Calculated properties

AgSCO3F3 (space group R-3) | optPBE-vdW | E_form -1.29 eV atom⁻¹
Co3PdGeSi3 (space group R3) | mBEEF (remark: doubtful: it includes the strain energy of another functional's geometry) | E_form -0.37 eV atom⁻¹